Calculated properties

HSE06 run on AlB2-type chromium diboride [P6/mmm], point defect Sn_Cr, with 5.56% tin finished: electronic density of states near the Fermi level (within about 0.4 eV) = 0.176 states/eV per atom, DOS spin polarization near E_F = 14.72 %, net magnetic moment of the simulation cell (spin only) = 39.56 μB, maximum atom-resolved spin moment = 2.533 μB
HSE06 run on TiPd4Au3 [C2/m] finished: electronic density of states near the Fermi level (within about 0.4 eV) = 0.386 states/eV per atom
r2SCAN+rVV10 run on V₆RhCu [Pm3̄], point defect Pt_Rh, site fraction 1/4 finished: electronic density of states near the Fermi level (within about 0.4 eV) = 1.020 states/eV per atom
r2SCAN+D3(BJ) run on Y4InS3 [I4/mmm] finished: electronic density of states near the Fermi level (within about 0.4 eV) = 0.265 states/eV per atom
LDA run on Zr₄RhCo [I422] finished: electronic density of states near the Fermi level (within about 0.4 eV) = 1.220 states/eV per atom
AM05 run on Zr2AgS4 [I41/amd], Hf substituting for Zr, 1 in 8 finished: electronic density of states near the Fermi level (within about 0.4 eV) = 0.379 states/eV per atom
HSE06 run on CaPdCuGa [R3m] finished: electronic density of states near the Fermi level (within about 0.4 eV) = 0.371 states/eV per atom
PBEsol run on cubic Laves phase YbIr₂, point defect Lu_Yb, site fraction 1/8 finished: electronic density of states near the Fermi level (within about 0.4 eV) = 0.806 states/eV per atom
r²SCAN run on Li₂HgHF₆ [C2/m] finished: electronic density of states near the Fermi level (within about 0.4 eV) = 0.227 states/eV per atom
PBEsol run on Ca₃Pd₇Ag₂ [C2/m], neutral point defect v_Pd (7-fold site), 36-atom supercell (remark: doubtful: it relaxed to a cell whose proportions differ from the given one's by over 8%) finished: electronic density of states near the Fermi level (within about 0.4 eV) = 0.469 states/eV per atom
HSE06+D3(BJ) run on 2H-NbSe2 [P63/mmc], Ru substituting for Nb, 1 in 8 (remark: doubtful: the average over energy may be far from the value at the Fermi level itself, and can even change the other way) finished: electronic density of states near the Fermi level (within about 0.4 eV) = 0.128 states/eV per atom
MS-B86bl run on Fe2Co3Pd [P3m1], Ni substituting for Co (site 3 of 3), 8.33% Ni finished: electronic density of states near the Fermi level (within about 0.4 eV) = 0.844 states/eV per atom, DOS spin polarization near E_F = -62.04 %, net magnetic moment of the simulation cell (spin only) = 42.59 μB, maximum atom-resolved spin moment = 2.776 μB
SCAN+rVV10 run on Nb₂Cr₃Si [P6₃/mmc], neutral point defect v_Cr, 36-atom supercell finished: electronic density of states near the Fermi level (within about 0.4 eV) = 0.664 states/eV per atom
r²SCAN run on Sc2HfRu3 [P4/mmm], neutral Sc-on-Hf antisite, 24-atom cell finished: electronic density of states near the Fermi level (within about 0.4 eV) = 0.715 states/eV per atom
HSE06+D3(BJ) run on NbW₂S₅Te [Cm], point defect As_S (site 2 of 5), with 6.67% arsenic finished: electronic density of states near the Fermi level (within about 0.4 eV) = 0.301 states/eV per atom
r²SCAN run on Zr₃Ti₂Sb₃ [P6₃/mcm], vanadium on the Ti site, site fraction 1/8 finished: electronic density of states near the Fermi level (within about 0.4 eV) = 0.843 states/eV per atom
rSCAN run on TiTaCN [R3m] finished: electronic density of states near the Fermi level (within about 0.4 eV) = 0.322 states/eV per atom
r2SCAN+SOC run on TiSi₃TaC₅ [P3m1], point defect Mo_Ta, site fraction 1/4 finished: electronic density of states near the Fermi level (within about 0.4 eV) = 0.178 states/eV per atom
r²SCAN run on Sc6SnGeS4 [C2/m] finished: electronic density of states near the Fermi level (within about 0.4 eV) = 0.504 states/eV per atom, ΔH_mix relative to Sc₃GeS₂ (P3̄m1) and Sc₃SnS₂ (P3̄m1) = 28.55 meV per atom
r²SCAN run on Mg₂GaGe [P2₁/m] finished: electronic density of states near the Fermi level (within about 0.4 eV) = 0.206 states/eV per atom
rVV10 run on Hf₂Ta₂Se₂Te₅S [Cm] (remark: doubtful: the cells may differ in a second way, such as a distortion that only some of them made, so their differences needn't come from the stated change) finished: electronic density of states near the Fermi level (within about 0.4 eV) = 0.435 states/eV per atom, ΔH_mix relative to HfTaSeTe₃ (Pm) and HfTaSeS₃ (Pm) = 3.278 meV per atom
HISS run on Pd₂ZnIn [P4/mmm] finished: electronic density of states near the Fermi level (within about 0.4 eV) = 0.299 states/eV per atom
PBEsol run on Pd₃Au₂In₂ [R3̄m], point defect Zn_Au, site fraction 1/8 finished: electronic density of states near the Fermi level (within about 0.4 eV) = 0.347 states/eV per atom
GAM run on Sc₃HfTiN₄ [C2/m] finished: electronic density of states near the Fermi level (within about 0.4 eV) = 0.374 states/eV per atom
LDA run on Ca₂Pd₃Sn₂ [R3m], point defect Na_Ca (11-fold site), with 12.5% sodium finished: electronic density of states near the Fermi level (within about 0.4 eV) = 0.513 states/eV per atom
LDA run on HfTaV₂Ge₂ [P4mm], point defect Zr_Hf, site fraction 1/4 finished: electronic density of states near the Fermi level (within about 0.4 eV) = 0.509 states/eV per atom
SCAN+rVV10 run on UPtGa [P-62m], Si substituting for Ga, 11.1% Si finished: electronic density of states near the Fermi level (within about 0.4 eV) = 1.681 states/eV per atom, DOS spin polarization near E_F = 74.44 %, net magnetic moment of the simulation cell (spin only) = 19.49 μB, maximum atom-resolved spin moment = 2.126 μB
r²SCAN run on FeCo₂Ga [Fm3̄m], point defect Si_Ga, site fraction 1/8 finished: electronic density of states near the Fermi level (within about 0.4 eV) = 0.379 states/eV per atom, DOS spin polarization near E_F = -3.82 %, net magnetic moment of the simulation cell (spin only) = 41.48 μB, maximum atom-resolved spin moment = 2.986 μB
HSE06+D3(BJ) run on VSiTe [P4/nmm] finished: electronic density of states near the Fermi level (within about 0.4 eV) = 0.403 states/eV per atom
r²SCAN run on SrGa₆ [P4/mmm], neutral point defect v_Ga (3-fold site), 28-atom supercell finished: electronic density of states near the Fermi level (within about 0.4 eV) = 0.278 states/eV per atom
HISS run on Y₂CoIn₈ [Cmmm], point defect Hf_Y, site fraction 1/6 finished: electronic density of states near the Fermi level (within about 0.4 eV) = 0.307 states/eV per atom
BEEF-vdW run on YSc₂Al [P4/mmm] finished: electronic density of states near the Fermi level (within about 0.4 eV) = 1.237 states/eV per atom